formula	space group	system	functional	remark	computed energy gap [eV]	experiment
C9H8BrNO	No. 2	pressure: 4 GPa	HSE06+D3(BJ)	-	3.9	-
CdSc2GeO5	No. 156	-	r2SCAN+rVV10	-	1.7	-
Mg3Cd5S7Te	No. 8	-	SG4	-	1.4	-
Al5Ag3	No. 47	constrained to the Ag3Sn5 lattice	hybrid DFT (HSE06)	-	0.0	-
NbTlF8	No. 38	-	GW (G₀W₀@r2SCAN)	-	4.0	-
PtSrBr6	No. 166	-	HSE06+D3	-	2.1	-
CdSe	No. 160	-	B3LYP	-	1.7	CdSe (hexagonal, P63mc): band gap = 1.74 eV
BiNSe2F6	No. 65	-	DFT (PBEsol)	-	1.2	-
NbCs2I6	No. 225	-	DFT (r2SCAN)	doubtful: a missing or small moment may come from starting with too little spin, or none	0.0	-
ScAl3BN5	Cm	on the lattice of GaAl3BN5	hybrid DFT (HSE06)	-	3.5	-
SrN6	No. 11	uniaxial ε_[100] = +1.5%, ε⊥ = 0	DFT (PBEsol)	-	3.8	-
HgCuAgGeS4	No. 82	-	hybrid DFT (HSE06)	-	1.2	-